Calculated properties

formula  system  theory  remark  result
MgF2 (110)  reaction Mg* + F* + CH3OH(g) → Mg(OCH3)* + HF(g) at a top Mg atom (originally bonded to 5 F), 1.58 nm² surface cell  RPBE//r2SCAN+rVV10  not checked against measurements  reaction energy of the ligand's uptake 0.93 eV
zinc-blende Si0.5Ge0.5  Si vacancy, ordered alloy, total magnetic moment 2 μB for q = -2 and 1 μB for q = -3  DD-r2SCAN + one-dimensional multiphonon theory with HSE06 coupling  the spin is unsure; such values missed their lab check badly, and real capture can be far faster  direct multiphonon capture cross-section at 300 K (electron capture at charge -2) 9.6e-19 cm²
gaseous SbH2(OMe)  name: dihydrido(methoxo)antimony  r2SCAN-D4//ωB97X-D3(BJ)  not checked against measurements  vertical ionization energy 9.62 eV; adiabatic ionization energy 8.85 eV; adiabatic electron affinity 0.18 eV; anion vertical detachment energy 0.58 eV
amorphous InGaZnO4 (cooled at 270 K/ps)  In atom (with a share of the trapped electrons; neighbours O at 2.04, 2.14, 2.32 and 2.46 Å; nearest metal In at 2.84 Å; 3.39 Å from the defect) at interstitial H (charge -1; as a hydroxyl; nearest metals Ga at 2.3 Å, Ga at 2.3 Å, Zn at 2.4 Å, Zn at 2.5 Å and In at 3.2 Å)  LAK on r2SCAN geometries  such values missed their lab check, which had only other elements; a learned potential made the glass; metals trap two of the electrons, and in HSE06 such forms are almost never as stable as charge +1; includes a lasting rearrangement of the glass  quadrupole coupling C_Q of ¹¹⁵In -344 MHz; field-gradient asymmetry η 0.78
substitutional Co on the Pt site in freestanding 1T-PtS2 monolayer  -  HSE06 hybrid DFT  a hybrid suits the metal reservoir poorly; a lower bound, as the guest's own compounds aren't counted; not checked against measurements  formation energy when neutral (Pt-rich, with Co from hcp Co) 0.96 eV; formation energy when neutral (S-rich, with Co from hcp Co) -0.47 eV
CuAu-ordered Ga0.5Al0.5As  Er substituting for Ga, alloy with an ordered atomic arrangement  HSE06 hybrid DFT  -  distance from the Er atom to its nearest neighbour, As (charge 0) 2.71 Å; displacement of the Er atom from the lattice site (charge 0) 0.04 Å
bare C54-TiSi2(001) slab  dichlorobis(cyclopentadienyl)hafnium adsorbed, 1.57 nm² supercell  transition-state theory on optB88-vdW//r2SCAN+rVV10  not checked against measurements; the adsorbed molecule has a nearly broken bond; the slab has a lower form  Arrhenius activation energy of molecular desorption (250 °C) 2.33 eV; log10 of the rate constant of molecular desorption in s⁻¹ (150 °C) -9.6; log10 of the rate constant of molecular desorption in s⁻¹ (250 °C) -4.3; log10 of the rate constant of molecular desorption in s⁻¹ (350 °C) -0.7; log10 of the rate constant of molecular desorption in s⁻¹ (450 °C) 1.8
gaseous SiF3(O2CH)⁺  doublet, cation of: trifluoro(formato)silane  ωB97X-D3(BJ)  -  zero-point energy 0.893 eV; lowest harmonic wavenumber 35 cm-1; highest harmonic wavenumber 3007 cm-1
clean W(110)  surface W atom (bonded to 10 W, and to N of the adsorbate; 0.1 Å above the adsorbate-free surface's top heavy atom; one of 2 alike) beside intact adsorbed 1,2,4-triazole, areal coverage of 0.88 per square nanometer  r2SCAN+rVV10  -  shortest bond length W-W 2.71 Å; longest bond length W-W 3.21 Å; bond length W-N (to the adsorbate) 2.15 Å
gas-phase reaction Al(CH3CH(CH3)O)(CH3)2 + Si(NH2)4 → Al(NHSi(NH2)3)(CH3)2 + CH3CH(CH3)OH  second reactant: a molecular model of an amino group; surface modeled: silicon nitride  ωB97X-D3(BJ)  -  activation entropy at 298 K and 1 bar (from separated reactants, singlet path) -200.5 J/(mol K); zero-point contribution to the activation enthalpy (from separated reactants, singlet path) -2.3 kJ/mol
amorphous phase of In-Ga-Zn-O with 5:1:6 cation stoichiometry  Ga atom (bonded to 4 O; 3.70 Å from the defect) at an O vacancy holding one H (charge +1; as H on metal; the missing O was bonded to 2 In and 2 Zn; nearest metals Zn at 2.0 Å, In at 2.2 Å, Zn at 2.2 Å, In at 2.3 Å and Ga at 3.7 Å)  HSE06 on r2SCAN geometries  such values missed their lab check; a learned potential made the glass  quadrupole coupling C_Q of ⁷¹Ga 35.6 MHz
a-SiO2 slab with 4.1 surface OH per nm²  reaction O-H* + Ru(acac)3 → O-Ru(acac)2* + Hacac (Ru(acac)3 = tris(acetylacetonato)ruthenium) at a full inhibitor layer of (dimethylamino)trimethylsilane (bound by SiMe3(NMe2) + H* → SiC3H9* + C2H7N; 2.8 per nm²), less one molecule per cell,, 1.45 nm² supercell  r2SCAN+rVV10  one patch of a glass that a learned potential made; the slab has a lower form  reacting H-O distance at the transition state (shorter of two) 1.21 Å; reacting H-O distance at the transition state (longer of two) 1.22 Å; reacting Ru-O distance at the transition state (shortest of 3) 2.05 Å; reacting Ru-O distance at the transition state (longest of 3) 3.37 Å
amorphous In-Ga oxide (In:Ga = 3:1)  O atom (bonded to 4 In; 3.56 Å from the defect) at interstitial H (charge +1; as a hydroxyl; nearest metals In at 2.5 Å, In at 2.6 Å, In at 2.8 Å, In at 2.9 Å and In at 2.9 Å)  LAK on r2SCAN geometries  such values missed their lab check; a learned potential made the glass  quadrupole coupling C_Q of ¹⁷O -2.52 MHz
amorphous phase of In-Ga-Zn-O with 1:3:6 cation stoichiometry  O atom (neighbours Zn at 2.01 Å (which has 3 O), In at 2.07 Å (5 O), In at 2.08 Å (5 O); 3.13 Å from the defect) at an O vacancy holding one H (charge -1; as H on metal; the missing O was bonded to 1 Ga and 3 Zn; nearest metals Ga at 1.7 Å, Zn at 2.0 Å, Zn at 2.7 Å, Zn at 3.1 Å and Zn at 3.2 Å)  r2SCAN ΔSCF  not checked against measurements; a learned potential made the glass; it may ionize in a larger cell; metals trap two of the electrons, and in HSE06 such forms are almost never as stable as charge +1; without the cell's charged background, about 0.2 eV higher per unit of positive charge  core-level O 1s binding-energy shift (relative to its element's mean in the defect-free film) -1.03 eV
amorphous HfO2 with 6.7 OH per nm², after replacing 0.8 OH per nm² by F  1.20 nm² cell  HSE06//r2SCAN+rVV10  one patch of a glass that a learned potential made  highest occupied level of the slab (relative to vacuum) -6.67 eV; lowest unoccupied level of the slab (relative to vacuum) -1.29 eV
neutral Nb atom interacting with a neutral W atom in vacuum  lowest state found, referenced to the free atoms  scalar-relativistic ωB97M-V  not checked against measurements  interaction energy (0.35 Å apart) 10176.5 eV; interaction energy (0.4 Å apart) 6979.4 eV; interaction energy (0.45 Å apart) 4890.9 eV; interaction energy (0.5 Å apart) 3444.2 eV; interaction energy (0.6 Å apart) 1813.9 eV; interaction energy (0.7 Å apart) 1032.3 eV